{"formula": "TiTaC2", "sg": "R-3m", "case": "(10-14) surface", "xc": "DFT-r2SCAN", "remark": "on (10−14), with the saddle 0.10 eV below the gas", "r2SCAN E_act for surface dissociation of H2O (gas-phase initial state) [eV]": 0.00}